DFT results

When an F atom (bonded to Ru of the surface) of adsorbed atomic F on Ru(0001) slab with H adatoms in threefold fcc sites at full monolayer coverage (areal coverage of 0.99 per square nanometer) is calculated with r2SCAN on r2SCAN+rVV10 geometries (remark: at best metastable, as a reacted form is lower), the Bader charge of F (ground state) is -0.62 e, the Bader charge of F (with the core hole, counting its charge) is -0.02 e and the adsorbate's gain of Bader electrons with the core hole (which overstates the charge transfer) is 0.40.
When CH3CH(CH3)NC(CH2)NC(CH3)CH3(ads) → CH3CH(CH2)NC(CH2)NC(CH3)CH3(ads) + H(ads) on NiSi(111) with mixed Ni/Si termination is calculated with harmonic transition-state theory on rev-vdW-DF2 (remark: this method missed its lab check on barriers; the surface itself rearranges), the log10 of the backward rate constant in s⁻¹ (300 °C, per site at unit coverages) is -8.9.
We ran DFT (r2SCAN) on Zr-doped polar orthorhombic (Pca2_1) HfO2 with Zr on 75% of cation sites, the dopants filling adjacent cation planes normal to the polar phase's c axis in turn (uniform P → −P switching, O through the cation planes via Pbcm, unstressed Zr24Hf8O64 cell) (remark: not checked against measurements) and found that its switching barrier is 152.4 meV per formula unit, its energy of the reversed state relative to the start, with the dopants left in place is 0.0 meV per formula unit and its spontaneous polarization (half the charge switched along c) is 68.2 μC/cm².
We ran DFT (r2SCAN) on N_i at the undissociated 60° dislocation core in Si (Fd-3m) (Burgers vector 1/2⟨110⟩, line along ⟨110⟩, glide plane (111), core structure: glide set, with a 5/7 ring and its core atoms paired along the line, one defect per 15.4 Å of line) (remark: this method missed its lab check) and found that its binding energy to the dislocation (positive if they attract, charge +1) is 1.80 eV and its binding energy to the dislocation (positive if they attract, charge -1) is 1.94 eV.
When a free pair of neutral krypton and molybdenum atoms (lowest-lying state found, measured from the free-atom dissociation limit) is calculated with scalar-relativistic CCSD(T) (remark: not checked against measurements; less sure, as one determinant describes the pair poorly), the interaction energy (2 Å apart) is 4.285 eV.
We ran r2SCAN+rVV10 on Gd,Sc-codoped polar orthorhombic (Pca2_1) HfO2 with Gd on 3.12% and Sc on 3.12% of the cation sites and compensating vacancies on 1.56% of the O sites (zero external stress, single Hf30GdScO63 SQS cell, concerted ferroelectric switching via tetragonal geometry) and found that its mean travel of the anions relative to the cations is 0.545 Å and its effective charge of an anion over its travel is -1.94 e.
We ran hybrid DFT (HSE06) on Mo3Ir (Pm-3n) (geometry optimized at the r²SCAN level) (remark: the lattice has imaginary phonons at 295 K in one or more functionals) and found that its ballistic conductance per area (across the (001) plane) is 0.663 ×10¹⁵ S/m², its ballistic conductance per area (across the (110) plane) is 0.715 ×10¹⁵ S/m² and its ballistic conductance per area (across the (111) plane) is 0.744 ×10¹⁵ S/m².
We ran DFT (PBEsol) on the band of the Si-O stretch of O bonded to Hf and Si (mixed with the Hf-O stretch of O bonded to Hf and Si; one mode per cell) at the reacting site before the step Hf-O-H* + SiH3(NiPr2) → Hf-O-SiH3* + HNiPr2 (earlier: HfCl4 binds at O-H and loses Cl as HCl, then H2O replaces the grafted group's Cl with OH, releasing HCl (three times)) on SiO2(101) (α-cristobalite, 4.9 single silanols/nm²) (cell covering 1.6 square nanometres) (remark: not checked against measurements; rough, from few k-points) and found that its infrared intensity (per cell, summed over both in-plane directions) is 34 km/mol.
We ran optB88-vdW//rev-vdW-DF2 on SiF2 adsorbed on Si-terminated PtSi(011) (axes b < a < c) (remark: the same calculation in rev-vdW-DF2 missed its lab check on binding energies) and found that its harmonic free energy of adsorption at 10 Pa (200 °C) is -0.59 eV, its harmonic free energy of adsorption at 10 Pa (300 °C) is -0.33 eV and its harmonic free energy of adsorption at 10 Pa (400 °C) is -0.08 eV.
We ran B3LYP-D4/C-PCM with 12 explicit outer waters on the aqueous [Ti(HPO4)(OH)3(H2O)2]⁻ ion (octahedral, singlet, ligand bound by 1 phosphoryl O, protonated at phosphoryl O; ligand, in any protonation state: phosphate) and found that its mean bond length from Ti to the ligand's phosphoryl O is 1.942 Å, its mean bond length from Ti to hydroxide is 1.857 Å, its mean bond length from Ti to water is 2.269 Å, its number of hydrogen bonds donated to the outer waters is 5 and its number of hydrogen bonds accepted from the outer waters is 9.
We ran rev-vdW-DF2 on the reaction between the adsorbates Al(CH3CH(CH2)CH3) and H that leaves one Al adatom and surface-bound CH3CH(CH3)CH3 on NiAl(110) terminated by aluminum and nickel and found that its Al-C distance in the transition state (breaking bond) is 2.25 Å, its C-H distance in the transition state (forming bond) is 1.45 Å, its magnitude of the transition state's imaginary frequency (rigid slab) is 1236 cm-1, its net Bader charge on the adsorbate in the transition state is 0.60 e and its zero-point correction to the forward barrier is -0.04 eV.
When an In atom (bonded to 6 O; 3.63 Å from the defect) at interstitial H (charge -1; as H on metal; nearest metals In at 1.9 Å, In at 2.2 Å, In at 2.5 Å, In at 2.6 Å and Zn at 3.2 Å) in non-crystalline In–Ga–Zn oxide with [In]:[Ga]:[Zn] = 4:1:1 is calculated with HSE06 on r2SCAN geometries (remark: such values missed their lab check, which had only other elements; a learned potential made the glass; usually not the lowest form at this charge; includes a lasting rearrangement of the glass), the quadrupole coupling C_Q of ¹¹⁵In is 206 MHz.
We ran r2SCAN ΔSCF on HSE06 geometries on a Si atom (bonded to 4 O at 1.58 to 1.65 Å; 3.1 Å from the defect's centre; 4.7 Å into the amorphous SiO2 from the interface) at interstitial H (charge +1; 5.1 Å into the amorphous SiO2 from the interface) in a stack of SiO2 film on the Si(111) substrate (remark: atoms' shifts narrowly missed their lab check; one small model of the interface; the frozen core made Si's shifts 12% too large in test molecules; includes this model's interface dipole) and found that its core-level Si 2p binding-energy shift (relative to the mean line inside the Si without the defect) is 4.68 eV.
We ran ωB97X-D3(BJ) on the gas-phase reaction RuO4 + Si(NH2)4 → RuO3(NHSi(NH2)3)(OH) (second reactant: a molecular model of an amino group; surface modeled: silicon nitride) (remark: spin-contaminated) and found that its activation entropy at 298 K and 1 bar (from separated reactants, singlet path) is -140.9 J/(mol K) and its zero-point contribution to the activation enthalpy (from separated reactants, singlet path) is -11.3 kJ/mol.
We ran DFT (r2SCAN) on tungsten in place of an tantalum atom in amorphous Ta50C25N25 (arithmetic mean over sites) (remark: a learned potential made the glass) and found that its Bader charge of W is 1.06 e, its Bader volume of W is 14.8 Å³, its magnetic moment of W is 0.0 μB and its distance from W to its nearest atom is 2.08 Å.
We ran ωB97M-V/SMD//B3LYP-D4 on the second transition state in the aqueous oxidation of the Si-Ge bond of SiH(OH)2-GeH3 (a cluster model of SiGe) by HO2⁻ (3 further explicit waters, etchant at 1 mol/L, multistep oxidation; at this point: Ge-O forms, Si-Ge breaks, O-O breaks and H transfer) and found that its Si-Ge Wiberg bond order (bond to the leaving group) is 0.57, its intrinsic atomic orbital charge on the central Si is 1.42 e and its intrinsic atomic orbital charge on the leaving Ge is 0.02 e.
When tin-doped ZrO2 in the polar Pca2_1 phase, Sn on 25% of cation sites (fully relaxed Zr24Sn8O64 supercell, one special quasi-random structure) is calculated with DFT (PBEsol), the mean static permittivity (at fixed strain) is 26.6, the static permittivity along the long axis a (at fixed strain) is 20.4, the static permittivity along b (at fixed strain) is 27.9 and the static permittivity along the polar axis c (at fixed strain) is 31.7.
We ran a mean-field microkinetic model on rev-vdW-DF2 (worse than guessing on published processes) on thermally driven ALD of TaSi2 on (10-12)-oriented, Si-terminated TaSi2 with the pulse sequence Ta((CH3)3CN)(N(CH3)2)3 → SiH3N(CH3)2 (doses: 10 Pa for 2 s then 100 Pa for 10 s, with 5 s purges) (remark: this model missed its lab check; growth from the precursor alone may be false; the model has no sink for the precursor's carbon, so any that stays limits growth; saturation is unsure, as dense layers rebuild the surface; no growth of TaSi2, with solid SiC favoured; that may be false, as this functional puts deposition too far uphill) and found that its net Si growth per cycle (300 °C) is 0.0083 atoms/nm², its net Ta growth per cycle (300 °C) is 0.00 atoms/nm², its net Si growth per cycle (400 °C) is 0.015 atoms/nm² and its net Ta growth per cycle (400 °C) is 0.0077 atoms/nm².
We ran r2SCAN+rVV10 on r2SCAN geometries on the recoil ejection of TiO from the surface of initially bare TiN(100), then modified (added O: 2.8 per nm²) (kick along the outward normal to the group TiO as a whole, which has 5 Ti-N bonds to the surface and whose Ti lies 1.65 Å below the highest atom, 0.71 nm² cell at 0 K) (remark: not checked against measurements) and found that its frozen-atom removal energy (to take neutral TiO far away with every atom frozen) is 7.74 eV.
We ran HSE06 on r2SCAN geometries on an In atom (bonded to 5 O at 2.07 to 2.29 Å) in amorphous In-Zn oxide (In:Zn = 1:1) (defect-free, quenched sample 4) (remark: such values missed their lab check, which had only other elements; a learned potential made the glass) and found that its quadrupole coupling C_Q of ¹¹⁵In is -198 MHz.
We ran LAK on r2SCAN geometries on Si3Ge (P-4m2) with a substitutional As concentration of 7.5×10²⁰/cm³ (2.08% of Si lattice sites) (ordered alloy, periodic array of neutral dopants, site beside 2 Si and 2 Ge, at the undoped r2SCAN lattice, site symmetry mm2, no spin-orbit coupling) (remark: the same calculation in HSE06 missed its lab check; another form is close in energy, and other methods may prefer it) and found that its calculated change in the band gap on doping (between the host-like band edges) is 0.011 eV.
We ran DFT (r2SCAN) on monoclinic (P21/c) ZrO2 with Ga on 6.25% of the cation sites and compensating vacancies on 1.56% of the O sites (clamped to the polar phase's (111) plane at +2% biaxial strain, in its own lowest orientation, one quasi-random Zr30Ga2O63 cell) (remark: not checked against measurements) and found that its mean optical permittivity is 4.94.
When an O atom (bonded to 3 Ga; 2.52 Å from the defect) at interstitial H (charge -1; as H on metal; nearest metals Ga at 1.5 Å, Ga at 2.1 Å, In at 2.8 Å, Ga at 2.8 Å and In at 2.9 Å) in indium gallium oxide (amorphous, 1 In per 2 Ga) is calculated with DFT (r2SCAN) (remark: not checked against measurements; a learned potential made the glass; usually not the lowest form at this charge; without the cell's charged background, about 0.2 eV higher per unit of positive charge; with the core hole its sign may differ), the initial-state O 1s binding-energy shift (relative to its element's mean in the defect-free film) is 0.08 eV and the initial-state O 1s binding-energy shift (relative to the same atom without the defect) is 0.00 eV.
When the aqueous cleavage of the Si-O bond of Si(CH=CH2)(OH)2-OSiH3 (a cluster model of a low-k film or a silane's monolayer) by water (in neat water with 3 additional explicit waters, associative route) is calculated with r2SCAN-D4/SMD//B3LYP-D4 (remark: this method missed its lab check; the change with temperature is unreliable), the log10 of the Eyring rate per bond in s⁻¹ (80 °C, in pure water) is -1.3 and the log10 of the Eyring rate per bond in s⁻¹ (160 °C, in pure water) is -0.5.
We ran DFT (r2SCAN) on an In atom (bonded to 5 O; 3.69 Å from the defect) at an O vacancy (charge +2; the missing O was bonded to 2 In and 1 Ga; nearest metals Ga at 1.8 Å, In at 2.5 Å, In at 2.6 Å, In at 2.9 Å and In at 3.4 Å) in indium gallium oxide (amorphous, 2 In per 1 Ga) (remark: not checked against measurements; a learned potential made the glass; includes a lasting rearrangement of the glass; without the cell's charged background, about 0.2 eV higher per unit of positive charge; with the core hole its sign may differ) and found that its initial-state In 1s binding-energy shift (relative to its element's mean in the defect-free film) is -0.67 eV and its initial-state In 1s binding-energy shift (relative to the same atom without the defect) is 0.00 eV.
When Cu diffusion by exchange with a vacancy in Ta4N3 (I4/mmm) (ordered compound, not a random alloy, X_Ta–V_Ta pair (X = migrating atom)) is calculated with PBEsol on r2SCAN geometries (remark: the same calculation in r2SCAN missed its lab check), the activation energy of diffusion at a fixed vacancy concentration is 3.83 eV.
When the band of the C-C stretch of CH3 bonded to C (mixed with the rock of CH3 bonded to C; skeletal bend at S bonded to C and three Co; one mode per cell) at the reacting site after the step EtSH → SEt* + H* (EtSH dissociates at a bond to H) on bare Co(0001) (0.8 nm² cell) is calculated with DFT (PBEsol) (remark: not checked against measurements; the product may have lower forms), the infrared intensity (per cell, field normal to the surface) is 0.3 km/mol.
We ran r2SCAN+rVV10 on one Ne atom on unsupported pristine monolayer WSe2 in the 1H phase (at the saddle point for passage through the sheet) and found that its net spin moment is 0.00 μB.
We ran scalar-relativistic MP2 on an isolated pair of neutral Br and Ta atoms (lowest electronic state found, relative to the separate atoms) (remark: not checked against measurements; lacks spin-orbit coupling, which matters here) and found that its interaction energy (1.1 Å apart) is 130.2 eV, its interaction energy (1.2 Å apart) is 84.98 eV, its interaction energy (1.3 Å apart) is 54.39 eV, its interaction energy (1.4 Å apart) is 34.15 eV, its interaction energy (1.5 Å apart) is 20.79 eV and its interaction energy (1.6 Å apart) is 11.95 eV.
We ran scalar-relativistic LDA on a free pair of neutral vanadium and germanium atoms (lowest electronic state found, unrestricted calculation) (remark: unlike r2SCAN's) and found that its net number of unpaired spins (2.2 Å apart) is 5.
We ran r2SCAN+rVV10 on titanium-doped wurtzite Al0.67Sc0.33N (12.5% of the cation sites) with 4.17% compensating cation vacancies (cell and ions relaxed to zero stress, one Al24Sc16Ti6N48 SQS cell, single ferroelectric domain) (remark: not checked against measurements) and found that its elastic constant C11 is 277 GPa, its elastic constant C12 is 157 GPa, its elastic constant C13 is 134 GPa, its elastic constant C33 is 141 GPa and its elastic constant C44 is 113 GPa.
When an interstitial Mn atom in wurtzite AlN (charge state +1, free-carrier scattering neglected, defect concentration 1 × 10²⁰ cm⁻³) is calculated with PBEsol (partly with r2SCAN force constants) + T-matrix and Boltzmann transport (remark: the same calculation in r2SCAN missed its lab check on dopants that give free carriers; the defect's scattering is probably a little low), the lattice thermal conductivity at 300 K (perpendicular to c) is 170 W/(m K) and the lattice thermal conductivity at 300 K (along c) is 160 W/(m K).